With vdW-DF2, we obtain for benzene adsorbed on Ir(111), with a quarter layer of O in fcc hollows (2×2) (molecularly adsorbed at 0.98 per nm²) (remark: a bond of the surface opens) a shortest bond from adsorbate C to surface O of 1.43 Å.